First-principles data

the gas-phase dissociative electron attachment e⁻ + WO2S → WO2⁻ + S / PBE0-D3(BJ)//ωB97X-D3(BJ) (remark: not checked against measurements) / Eth (thermochemical, 0 K): 2.40 eV
amorphous 1:3:2 indium-gallium-zinc oxide, O atom (bonded to 2 In, 1 Ga and 1 Zn; 2.58 Å from the defect) at an O vacancy (charge 0; the missing O was bonded to 3 In and 1 Ga; nearest metals Ga at 1.7 Å, In at 2.2 Å, In at 2.5 Å, In at 2.6 Å and Zn at 3.1 Å) / r2SCAN (remark: not checked against measurements; a learned potential made the glass; with the core hole its sign may differ) / initial-state O 1s core-level shift (CLS) from the mean O binding energy in the defect-free film: 0.47 eV / initial-state O 1s core-level binding energy shift relative to the same atom in the defect-free structure: 0.25 eV
transition state of the gas-phase reaction MoOF4 + Si(NH2)4 → Mo(NHSi(NH2)3)(OH)F4, singlet path; second reactant: a molecular model of an amino group; surface modeled: silicon nitride / ωB97X-D3(BJ) (remark: another of the model's groups binds in the highest saddle, which may lie too low) / breaking hydrogen–nitrogen bond distance: 1.45 angstrom / Mayer bond order of the scissile hydrogen–nitrogen bond: 0.25 / r_Mo–N (forming bond): 2.21 angstrom / MBO of the forming Mo–N bond: 0.71 / r_H–O (forming bond): 1.10 angstrom / MBO of the forming H–O bond: 0.65
Pca2₁ HfO₂ with 3.12% Mg on cation sites, compensated by vacancies on 1.56% of O sites, (111) film at -3% biaxial strain, one quasi-random Hf31MgO63 cell, uniform polarization reversal through the tetragonal structure / r2SCAN+rVV10 / average relative displacement of anions and cations on polarization reversal: 0.566 angstrom / effective anion charge averaged over the switching path: -1.96 e